Simulation summary

formula	space group	theory	remark	calculated band gap with spin-orbit coupling [eV]
Ca₂MgAg₃Sn₄	P4̄m2	DFT (r2SCAN)	-	0.00
La₃Ir₄Si₄	Immm	DFT (r2SCAN)	-	0.00
LaSnS	P4/nmm	hybrid DFT (HSE06)	-	0.00
Rh5Pt3	Cmmm	DFT (r2SCAN)	-	0.00
HfPtCu	I4mm	DFT (r2SCAN)	-	0.00
DyCuSn	P6₃mc	DFT (r2SCAN)	4f levels left out	0.00
Sr₂RhIrIn₄	Amm2	DFT (r2SCAN)	-	0.00
Sr₂Pt₄InSb₃	P4̄m2	DFT (r2SCAN)	-	0.00
Sr₅Ir₆O₁₈	Im3̄	hybrid DFT (HSE06)	-	0.00
LaHoPdTe₃	P2₁/m	r²SCAN+rVV10	4f levels left out	0.00
Cr5Pt3	Cmmm	DFT (r2SCAN)	-	0.00
PdAu₅Ga₄	C2/m	DFT (r2SCAN)	-	0.00
La₂Pt₂SbP	P3m1	hybrid DFT (HSE06)	-	0.00
Y₂FePt₄Ge₃	P4̄m2	DFT (r2SCAN)	-	0.00
YbPdAl	Pnma	DFT (r2SCAN)	-	0.00
Cm2PoO2	I4/mmm	DFT (r2SCAN)	-	0.69